{"compound": "Al6PAs5", "space_group": "No. 115", "method": "PBEsol+D3", "calculated widest DOS gap near the Fermi level EF [eV]": 1.289, "calculated gap between the highest occupied and lowest unoccupied levels [eV]": 1.289}
{"compound": "hafnium titanium sulfide Hf3Ti2S10", "system": "2D sheet", "method": "r2SCAN meta-GGA", "calculated widest DOS gap near the Fermi level EF [eV]": 0.820, "calculated gap between the highest occupied and lowest unoccupied levels [eV]": 0.820}
{"compound": "dicalcium aluminate", "space_group": "No. 46", "system": "Ag replacing Al (6-fold site), Ag doping level: 25%", "method": "HISS", "remark": "doubtful", "calculated widest DOS gap near the Fermi level EF [eV]": 2.878}
{"compound": "kesterite CZTSe", "space_group": "No. 82", "lab value": "band gap 1.0 eV (direct)", "method": "HSE06 hybrid DFT", "remark": "doubtful", "calculated widest DOS gap near the Fermi level EF [eV]": 0.784}
{"compound": "zinc molybdenum oxide Zn3Mo2O9", "space_group": "No. 11", "method": "DFT-LDA", "calculated widest DOS gap near the Fermi level EF [eV]": 3.077, "calculated gap between the highest occupied and lowest unoccupied levels [eV]": 3.077}
{"compound": "AgCuHgGeSe4", "space_group": "No. 82", "system": "Cd replacing Hg, substituted fraction x = 1/4", "method": "HSE12", "calculated widest DOS gap near the Fermi level EF [eV]": 0.779, "calculated gap between the highest occupied and lowest unoccupied levels [eV]": 0.779}
{"compound": "Na2MgAlF7 weberite", "system": "Cl replacing F (next to 1 Al), substituted fraction x = 1/28", "method": "DD-RSH-CAM", "calculated widest DOS gap near the Fermi level EF [eV]": 11.44, "calculated gap between the highest occupied and lowest unoccupied levels [eV]": 11.44}
{"compound": "ferroelectric rubidium dihydrogen phosphate", "space_group": "No. 43", "system": "neutral missing H atom, 32-atom simulation cell", "method": "SCAN", "calculated widest DOS gap near the Fermi level EF [eV]": 4.936, "calculated gap between the highest occupied and lowest unoccupied levels [eV]": 0.800}
{"compound": "orthorhombic silicon diselenide", "system": "In replacing Si, substituted fraction x = 1/16", "lab value": "undoped SiSe2 (phase not stated): band gap 2.4 eV", "method": "HSE06+D3(BJ)", "calculated widest DOS gap near the Fermi level EF [eV]": 2.451, "calculated gap between the highest occupied and lowest unoccupied levels [eV]": 0.000}
{"compound": "potassium sodium lithium sulfide KNaLi2S2", "space_group": "No. 99", "system": "neutral missing Li atom, 24-atom simulation cell", "method": "HSE06 hybrid DFT", "calculated widest DOS gap near the Fermi level EF [eV]": 3.246, "calculated gap between the highest occupied and lowest unoccupied levels [eV]": 0.204, "total spin moment ms of the cell [Bohr magnetons]": 1, "maximum site-projected spin moment [Bohr magnetons]": 0.300}
{"compound": "beta-TaNO", "system": "Cu replacing Ta, substituted fraction x = 1/8", "lab value": "undoped TaNO (P21/c): band gap 2.5 eV (approximate value)", "method": "GW (G₀W₀@r²SCAN)", "calculated widest DOS gap near the Fermi level EF [eV]": 0.902, "calculated gap between the highest occupied and lowest unoccupied levels [eV]": 0.749}
{"compound": "trigonal GST-147", "system": "Sc replacing Sb (site 1 of 2), substituted fraction x = 1/12", "lab value": "GeSb4Te7 (amorphous): optical gap 0.5 eV (film, optical transmission)", "method": "HSE06 hybrid DFT", "calculated widest DOS gap near the Fermi level EF [eV]": 0.751, "calculated gap between the highest occupied and lowest unoccupied levels [eV]": 0.751}
{"compound": "Al4PSb3", "space_group": "No. 160", "method": "HSE06 hybrid DFT", "calculated widest DOS gap near the Fermi level EF [eV]": 0.975, "calculated gap between the highest occupied and lowest unoccupied levels [eV]": 0.975}
{"compound": "BaScAuSe3", "space_group": "P21/m", "system": "neutral Ba vacancy, 24-atom cell", "method": "HSE06 hybrid DFT", "calculated widest DOS gap near the Fermi level EF [eV]": 0.241, "calculated gap between the highest occupied and lowest unoccupied levels [eV]": 0.000}
{"compound": "sodium lithium tantalum sulfide NaLiTa2S4", "space_group": "No. 164", "system": "neutral Ta-on-Na antisite, 72-atom simulation cell", "method": "HSE06 hybrid DFT", "calculated widest DOS gap near the Fermi level EF [eV]": 0.664, "calculated gap between the highest occupied and lowest unoccupied levels [eV]": 0.664}
{"compound": "silver mercury tin selenide Ag4Hg3Sn2Se9", "space_group": "No. 1", "system": "Zn replacing Hg (site 2 of 3), substituted fraction x = 1/6", "method": "HSE06 hybrid DFT", "calculated widest DOS gap near the Fermi level EF [eV]": 0.789, "calculated gap between the highest occupied and lowest unoccupied levels [eV]": 0.789}
{"compound": "Zr3S4Se2", "space_group": "No. 164", "method": "EV93", "calculated widest DOS gap near the Fermi level EF [eV]": 0.773, "calculated gap between the highest occupied and lowest unoccupied levels [eV]": 0.773}
{"compound": "indium gallium aluminum nitride In6GaAlN8", "space_group": "No. 6", "method": "SCAN+rVV10", "calculated widest DOS gap near the Fermi level EF [eV]": 0.363, "calculated gap between the highest occupied and lowest unoccupied levels [eV]": 0.363}
{"compound": "sodium lithium thallium chloride Na2LiTlCl6", "space_group": "No. 146", "method": "r2SCAN meta-GGA", "calculated widest DOS gap near the Fermi level EF [eV]": 3.943, "calculated gap between the highest occupied and lowest unoccupied levels [eV]": 3.034}
{"compound": "magnesium zinc oxide MgZn7O8", "space_group": "No. 160", "system": "neutral missing O atom (site 2 of 8), 48-atom simulation cell", "method": "BEEF-vdW", "remark": "doubtful: the result may owe much to the strain of another method's geometry", "calculated widest DOS gap near the Fermi level EF [eV]": 0.991, "calculated gap between the highest occupied and lowest unoccupied levels [eV]": 0.991}
{"compound": "BeAg2SnS4", "space_group": "I-42m", "system": "Si substituting for Sn, 1 in 4", "method": "DFT (PBEsol)", "calculated widest DOS gap near the Fermi level EF [eV]": 0.478, "calculated gap between the highest occupied and lowest unoccupied levels [eV]": 0.478}
{"compound": "rubidium tin trichloride", "space_group": "No. 148", "system": "neutral Sn-on-Cl antisite, 30-atom simulation cell", "method": "DD-RSH-CAM", "remark": "doubtful", "calculated widest DOS gap near the Fermi level EF [eV]": 2.541}
{"compound": "Cu2CdSnSe3Te", "space_group": "No. 8", "method": "r²SCAN+rVV10", "calculated widest DOS gap near the Fermi level EF [eV]": 0.436}
{"compound": "magnesium zinc selenide MgZnSe2", "space_group": "No. 156", "method": "WC", "calculated widest DOS gap near the Fermi level EF [eV]": 1.506, "calculated gap between the highest occupied and lowest unoccupied levels [eV]": 1.506}